DFT results

Task: estimate the PBEsol result for a (001) thin film of NiBaSi (~8 Å thick, indexed on the ordered crystal's axes).
Answer: lattice constant a 7.513 Å, lattice constant b 9.972 Å, mean distance to the nearest neighbour 2.531 Å and height between the outermost atoms 6.273 Å

Task: estimate the optB86b-vdW result for Ni2TaP2 (#164).
Answer: density of states within about 0.2 eV of the Fermi level 0.550 states/eV per atom

Q: What does HSE06 give for a neutral oxygen vacancy defect (Vac_O) in MnAgO2 (#12) (supercell size: 36 atoms, reference: pure elements) (remark: not the ground state; doubtful: it includes the strain energy of another functional's geometry)?
A: The defect formation energy is 3.6 eV.

Q: What does TM give for substitutional hafnium on the titanium site (Hf_Ti) (7-fold site) in Ti5Te4 (#87) (on 1 of 15 sublattice sites) (remark: doubtful: it includes the strain energy of another functional's geometry)?
A: The substitution energy is 0.2 eV.

Task: estimate the HISS+SOC result for strontium arsenide (#71).
Answer: computed smallest direct gap 0.950 eV

Task: estimate the PBEsol result for rocksalt strontium polonide.
Answer: computed widest gap near the Fermi level 1.411 eV and computed gap between filled and empty levels 1.411 eV

Q: What does MACE-MPA-0 (machine-learned potential) give for Hf2ZrTiN4 (C2/m)?
A: The volume is 11 Å³ per atom.

Task: estimate the PBEsol+D3 result for In4PAsBi2 (#38).
Answer: volume 32 Å³ per atom

Task: estimate the PET-OMat-S (machine-learned potential) result for La5As4Bi(11-20) surface (#166) (d_slab = 6.5 Å).
Answer: surface energy 1.0 J/m²

Task: estimate the r2SCAN+SOC result for Al2Ga3P3Sb2 (#44) (remark: doubtful: it includes the strain energy of another functional's geometry).
Answer: energy of formation -0.4 eV per atom

Q: What does PBEsol give for Cu2CaO3(100) surface (#59) (d_slab = 6.1 Å)?
A: The density of states within about 0.2 eV of the Fermi level is 0.750 states/eV per atom.

Task: estimate the MACE-MPA-0 (machine-learned potential) result for Ni8Cu3 (C2/m).
Answer: volume 11 Å³ per atom